HSE06 (VASP, on a learned potential's structure, coarse mesh) gives a Σ5(210) Cu grain boundary with C at interstitial sites 1 and 2 a segregation energy normalised per defect of -1.63 eV and a grain-boundary energy γGB of -2.74 J/m2.

HSE06 (CP2K, on relaxed structures, arrangements: 3, test path: True) gives S hopping along Sn(for Si¹⁺)-Se(for O)-Ge(for Si⁴⁺) at a Si(111)/SiO2 interface, model C (across 20: Si-O-Si 135°) a migration barrier height ΔEm of 0.26 eV.

r²SCAN predicts that the cobalt Σ5(310) boundary with an interstitial boron impurity at site #1 has a segregation energy normalised per defect of -2.23 eV, a grain-boundary energy γGB of -0.47 J/m2 and a grain boundary excess volume of 0.266 angstrom.

r2SCAN (our DFT code, free layers: 2, k points: 12, layers: 4) gives oxygen on a monolayer of Cu on Rh on Cu(111) at +2.7% strain an O adatom adsorption energy (1/4 ML) of -2.11 eV and an incremental adsorption energy of O from 1/4 to 1/2 ML coverage of -0.67 eV.

CCSD(T) at the basis limit gives the SiO-loss channel of (H3C)3Si–OSiF a reaction energy of 1.752 eV.

HSE06 gives the S jump for entry 45 (2.42 Å Si–Si bond, 139° Si–O–Si bridge) of the model C Si(111)–SiO2 interface, following the Ge–Si²⁺–O route with Ge in place of Si⁰ a ΔEf referenced to the same atom in the Si crystal of -2.66 eV, a hop reaction energy (EFS − EIS) of 2.41 eV and a migration barrier height ΔEm of 3.67 eV.

r2SCAN (VASP, unrelaxed) predicts that the Sb-doped a-Ni0.50(Si,Ge)0.50/Si0.5Ge0.5 contact (sample 2, dopant on Ge site 4 in plane 3, next to 4 Si) has a segregation energy relative to the bulk of -0.7 eV and a ΔSBH for electrons of -0.694 eV.

the mean of r2SCAN and BEEF-vdW gives O-covered Mo(110) prepared by dosing 30 L of O2 at 400 K an Ead of the most recently adsorbed O atoms of -3.22 eV and an E_ads,avg(O) of -3.89 eV.

r²SCAN predicts that a Σ3(111) boundary in rhodium containing an interstitial chlorine impurity at site 1 has a segregation energy normalised per defect of -2.00 eV and a grain boundary excess volume of 2.45 angstrom.

r²SCAN predicts that substitutional In on Si site 2 (1 Ti, 2 Ge and 2 Si neighbors) in plane 1 of the amorphous Ti0.33(Si,Ge)0.67/Si0.5Ge0.5 interface (sample 2) has a change in volume relative to the undoped structure of 7.65 Å^3, a residual energy (dopant removed) of 0.00073 eV and an unsigned residual change in volume following dopant removal of 0.12 Å^3.

r2SCAN (VASP, on a learned potential's structure, mesh ang: 14) predicts that the Σ5(310) boundary in a bicrystal of copper has a grain-boundary energy γGB of 0.969 J/m2.

CCSD(T) at the basis limit gives the insertion reaction SiH(NH2) + H3Si–I → H3Si–SiH(NH2)–I an entrance-channel well depth of 10.63 kJ/mol, a ΔE‡ for insertion of 20.66 kJ/mol and a reaction energy ΔE of -166.75 kJ/mol.

MP2 (PySCF, basis: jun-cc-pV(Q+d)Z) predicts that the insertion of SiCl(OH) into H3Si-SiH3 has a ΔE‡ for insertion of 94.97 kJ/mol.

the mean of r2SCAN and BEEF-vdW gives O2 on an O-precovered, Ir(111)-supported Pt monolayer (3/8 ML O, remote from the pair) (remark: may be unconverged) a WF before O2 adsorption of 6.23 eV.

r2SCAN (CP2K, on a learned potential's structure, mesh ang: 40, transmission mesh ang: 200) gives the Ru(11-23) GB with S_i at site 2 and S_Ru at the small-volume site a specific resistance γR of 0.965 fΩ m².

r2SCAN (VASP, relaxed, k points: 4) gives the boron dopant occupying germanium site 3 in atomic plane 1, surrounded by 1 Ti, 2 Ge and 1 Si atoms, in sample 2 of the interface between Si0.5Ge0.5 and amorphous Ti0.33(Si,Ge)0.67 a segregation energy relative to the bulk of 0.52 eV, a ΔSBH for electrons of -0.100 eV and a change in volume relative to the undoped structure of -2.53 Å^3.